DFT results

1. CoSnTeO6 [No. 163]: r2SCAN+U vibrational contribution to the free energy at 50 K 72 meV per atom, vibrational contribution to the free energy at 100 K 71 meV per atom, vibrational contribution to the free energy at 200 K 63 meV per atom, vibrational contribution to the free energy at 298 K 48 meV per atom, vibrational contribution to the free energy at 600 K -32 meV per atom, vibrational contribution to the free energy at 1000 K -192 meV per atom